Computed values

We ran r2SCAN with HSE06 band edges on a substitutional Ni dopant in Si (remark: this method missed its lab check) and found that its maximum stable charge state is 1 e.